First-principles data

r²SCAN run on NaCl-type strontium monotelluride finished: electronic permittivity = 5.31, lowest optical vibration at Γ = 117 cm⁻¹, top vibration frequency = 164 cm⁻¹
r²SCAN run on ordered K₀.₅Na₀.₅N₃ (P4/nbm) finished: electronic permittivity = 2.58, lowest optical vibration = 94 cm⁻¹, highest vibration at Γ, with the longitudinal shift = 2180 cm⁻¹, polar coupling factor 1/ε∞ − 1/ε0 = 0.233
r²SCAN run on magnesium carbodiimide (R3m) finished: electronic permittivity = 2.77, lowest optical vibration at Γ = 83 cm⁻¹, highest vibration at Γ, with the longitudinal shift = 2328 cm⁻¹, mean frequency of the polar vibrations = 102 cm⁻¹
r²SCAN run on NbCO₄ (Cmm2) finished: electronic permittivity = 3.73
r²SCAN run on ZrOF₂·6H₂O (P2/m) finished: electronic permittivity = 2.35
HSE run on half-Heusler lithium zinc arsenide finished: electronic permittivity = 9.75, lowest optical vibration at Γ = 180 cm⁻¹, highest vibration at Γ, with the longitudinal shift = 356 cm⁻¹
r²SCAN run on Ca₃PN (R-3c) finished: electronic permittivity = 6.82
r²SCAN run on ZrSnTe₄ (Cmc2₁) finished: electronic permittivity = 12.71
r²SCAN run on diboron trioxide (P6₁) finished: electronic permittivity = 2.98, lowest optical vibration = 175 cm⁻¹, highest vibration at Γ, with the longitudinal shift = 1398 cm⁻¹, width of negative permittivity between 770 and 1250 cm⁻¹ = 102 cm⁻¹
r²SCAN run on Cu₃VTe₂S₂ (Cmm2) finished: electronic permittivity = 8.73, lowest optical vibration at Γ = 71 cm⁻¹, highest vibration at Γ, with the longitudinal shift = 440 cm⁻¹
r²SCAN run on lithium tetrasilicate (R-3) finished: electronic permittivity = 2.16
r²SCAN run on sodium tetrathioarsenate (Pmn2₁) finished: electronic permittivity = 3.26, lowest optical vibration at Γ = 38 cm⁻¹, highest vibration at Γ, with the longitudinal shift = 440 cm⁻¹, mean frequency of the polar vibrations = 182 cm⁻¹